| formula | symmetry | system | method | result |
|---|---|---|---|---|
| BaNb2V2O11 | R-3m | (0001) surface, ending in half a plane of Ba over O, from the bulk band edges | HSE06 | electron affinity 2.72 eV |
| CdAlSbS | R3m, rhombohedral | S vacancy | HSE06 | transition level above valence band (+2/0) 0.20 eV; transition level below conduction band (+2/0) 0.85 eV |
| Gd₀.₇₅Y₀.₂₅VO₄ | I4₁/amd, tetragonal | random-alloy phase | r²SCAN | formation energy -3.26 eV per atom |
| GaAs | - | Au hopping between interstitial positions, 1+ charge state | HSE06 | migration barrier (in all three dimensions) 0.21 eV |